Simulation summary

H-capped Si(111) with H bonded 1:1 to the top-layer Si atoms, surface Si atom (bonded to 3 Si, and to Hf of the adsorbate; 0.2 Å above the adsorbate-free surface's top heavy atom) beside the adsorbed product of the step Si-H* + Hf(NEtMe)4 → Si-Hf(NEtMe)3* + HNEtMe, adsorbed at a surface density of 0.87 × 10¹⁴ per cm² by r²SCAN+rVV10 (remark: the product may have lower forms) → bond length Si-Si 2.37 Å, bond length Si-Hf (to the adsorbate) 2.83 Å
clean C54-TiSi2(001) slab, surface Si atom (bonded to Si and 4 Ti, and to Ti of the adsorbate; 0.2 Å below the adsorbate-free surface's top heavy atom; one of 2 alike) beside reacted TiCl4 (split into Cl3Ti (on Si and Ti) and Cl (on Ti)), adsorbed at a surface density of 0.64 × 10¹⁴ per cm² by r²SCAN+rVV10 (remark: the thin slab distorts; the surface is metastable, as it has a lower form; other products may be lower) → bond length Si-Si 2.41 Å, shortest bond length Si-Ti 2.47 Å, longest bond length Si-Ti 2.78 Å, bond length Si-Ti (to the adsorbate) 2.38 Å
Si0.5Ge0.5(100)-(2×1):H with one H per dimer atom, surface Si atom (bonded to Si and 2 Ge, and to O of the adsorbate; level with the adsorbate-free surface's top heavy atom) beside reacted benzaldehyde (turned into C7H7O (with H from the slab, on Si)), adsorbed at a surface density of 0.82 × 10¹⁴ per cm² by r²SCAN+rVV10 (remark: one random arrangement of the alloy; other products may be lower) → bond length Si-Si 2.36 Å, shortest bond length Si-Ge 2.41 Å, longest bond length Si-Ge 2.46 Å, bond length Si-O (to the adsorbate) 1.65 Å